Crystal & Symmetry & Case & Method & Remark & Result \\
\hline
Y₂O₃ (amorphous) & - & one Ar atom, at one cell's bottleneck, in a ring of 5 Y and 5 O atoms, centred 1.91 Å from the nearest atom of the undisturbed glass, closest contact Ar to O 2.38 Å & rev-vdW-DF2 on r2SCAN+rVV10 geometries & not checked against measurements; a learned potential made the glass; bonds of the glass change & activation energy for permeation, from the gas phase to the top of the easiest path through the glass 3.07 eV; migration energy E_m (deepest site to the peak of the lowest-barrier path across the glass) 2.57 eV \\
amorphous In-Ga-Zn oxide (In:Ga:Zn = 1:3:6) & - & O atom (bonded to 1 In, 1 Ga and 2 Zn; 3.14 Å from the defect) at an O vacancy (charge 0; the missing O was bonded to 3 In and 1 Zn; nearest metals In at 2.0 Å, Zn at 2.4 Å, In at 2.5 Å, In at 2.5 Å and In at 3.0 Å) & LAK on r2SCAN geometries & such values missed their lab check; a learned potential made the glass; it may ionize in a larger cell & ¹⁷O quadrupolar coupling constant C_Q 2.07 MHz \\
CaF₂(111) slab & - & reaction Ca(HCOO)* + F* → Ca vacancy + CaF(HCOO)(g) at a top Ca atom (originally bonded to 7 F), 1.52 nm² surface cell & ωB97M-V//r2SCAN+rVV10 & not checked against measurements & etch product desorption energy 6.07 eV \\
a Ge dangling bond (backed by two Si and one Ge) with added F near the interface of SiO2 on relaxed Si0.5Ge0.5(001) & - & 0.9 Å into the Si0.5Ge0.5 from interface 1 & HSE06 & one site in one model; the passivant doesn't stay bonded at the defect; the defect moves or rebonds away from this site & net spin moment of the cell at charge -2 0.00 μ_B; shortest bond length of the F atom, to Si, charge state -2 1.648 Å; Q(F) from IAO analysis, charge state -2 -0.57 e \\
bare W(110) slab & - & C atom (bonded to 2 H and 2 C, and to W of the surface) of intact adsorbed tricarbonyl(1,3-cyclohexadiene)ruthenium, surface concentration Γ = 0.88 nm⁻² & r2SCAN on r2SCAN+rVV10 geometries & partly dissociated, with a bond stretched by over 18% & Bader charge on C in the ground state -0.08 e; atoms-in-molecules (AIM) charge on C with the core vacancy present and its charge counted -1.06 e; Bader electron gain ΔN of the adsorbate in response to core ionization (overestimates the transferred charge) 0.71 \\
monoclinic HfO2 & P21/c & W on Hf's site next to Y on Hf's site, charge 0, spin 1/2, about C1 symmetry, nucleus: W with 7 O at 1.92 to 2.22 Å, part of the defect and with the most spin & HSE06 & transition-metal guests' couplings missed their lab check; much of the isotropic part may be the PAW potential's error; the PAW potential made test molecules' isotropic parts too large; the orbital term is left out, and may be large; the isotropic part lacks core polarization; in a test radical the isotropic part was over 25% off the all-electron value & principal ¹⁸³W hyperfine coupling constant (smallest in magnitude) -101 MHz; tungsten-183 principal hyperfine parameter (middle by magnitude) -203 MHz; largest-magnitude ¹⁸³W HFC principal component -222 MHz \\
gas-phase protolysis PtH2(MeCp)(CH3) + H2 → PtH3(MeCp) + CH4 & - & - & transition-state theory with Eckart tunneling on r2SCAN-D4//ωB97X-D3(BJ) & the same calculation in ωB97M-V missed its lab check on rates; part of the path wasn't followed, so the barrier may be higher & log10 k at 100 °C (high-pressure limit, k in cm³ molecule⁻¹ s⁻¹) -34.7; log10 k at 200 °C (high-pressure limit, k in cm³ molecule⁻¹ s⁻¹) -29.8; log10 k at 300 °C (high-pressure limit, k in cm³ molecule⁻¹ s⁻¹) -26.6; log10 k at 400 °C (high-pressure limit, k in cm³ molecule⁻¹ s⁻¹) -24.4 \\
5-layer MoS₂ with AbA BcB AbA BaB AcA stacking & - & stacking written from the bottom layer up, anion sites capitalized & optB86b-vdW & not checked against measurements; this method probably binds layers somewhat too strongly & interlayer binding energy per unit area per interface 25.25 meV Å⁻² \\